Calculations on a C atom (bonded to 3 H and N; one of 8 alike) of intact adsorbed Hf(NMe2)4 on bare (111)-oriented platinum surface (θ = 0.94 nm⁻²) with r2SCAN on r2SCAN+rVV10 geometries yield a Bader atomic charge q(C) in the electronic ground state of 0.33 e, a QTAIM charge of C in the presence of the core hole, including the hole's charge of -0.80 e, an adsorbate Bader electron gain in the core-hole state (overstates charge transfer) of 0.56 and a full span of initial-state C 1s XPS shifts within the set of like atoms (highest − lowest) of 0.38 eV.